Simulation summary

compound & case & functional & remark & oxygen-17 quadrupolar coupling C_Q [MHz] & electric field gradient asymmetry parameter \\
\hline
amorphous InGaZnO4 (cooled at 270 K/ps) & O atom (neighbours Zn at 1.91 Å (which has 3 O), In at 2.00 Å (4 O), In at 2.13 Å (5 O); 2.77 Å from the defect) at an O vacancy holding one H (charge +1; as H on metal; the missing O was bonded to 1 In, 1 Ga and 2 Zn; nearest metals Ga at 1.9 Å, Zn at 2.4 Å, Zn at 2.5 Å, In at 2.8 Å and Ga at 3.3 Å) & HSE06 on r2SCAN geometries & such values missed their lab check; a learned potential made the glass & 5.58 & 0.72 \\